Simulation summary

[DFT (r2SCAN)] BaHg2CoO5 [I4/mcm]: energy of formation = -1.08 eV/atom
[DFT (r2SCAN)] Mn2FePd3Sb3 [#44]: energy of formation = -0.35 eV/atom
[DFT (r2SCAN)] LiPdSi [#129]: energy of formation = -0.45 eV/atom
[r²SCAN+rVV10] ordered TaSe0.5S1.5 [#187]: energy of formation = -1.13 eV/atom
[r²SCAN+rVV10] K2AgFeI6 [#14]: energy of formation = -0.82 eV/atom
[DFT (r2SCAN)] Na2FeSiS4 [#82]: energy of formation = -1.00 eV/atom
[DFT (r2SCAN)] Ag5Mg2F7 [#65]: energy of formation = -2.07 eV/atom
[DFT (r2SCAN)] CePtAl4Si2 [#123]: energy of formation = -0.69 eV/atom
[HSEsol] BaTaSe3 [#194]: energy of formation = -1.50 eV/atom
[r²SCAN+rVV10] Rb4Pb2Ti3O7 [#2], spin-restricted: energy of formation = -2.36 eV/atom
[r²SCAN+U] Li2FeO3 [P31]: energy of formation = -1.84 eV/atom
[r²SCAN+rVV10] AgHgNiCl6 [#7]: energy of formation = -0.79 eV/atom
[r²SCAN+U] Y2MgMnO6 [#14]: energy of formation = -3.23 eV/atom
[DFT (r2SCAN)] Li4NiFe3O8 [C2/m]: energy of formation = -1.78 eV/atom
[DFT (r2SCAN)] LiBrO3 [#62]: energy of formation = -0.63 eV/atom; vs measured: LiBrO3 (phase not stated): formation enthalpy = -356.4 kJ/mol (single crystal, 298 K)
[r²SCAN+U] Cs3NiSiO5 [P21/m]: energy of formation = -1.99 eV/atom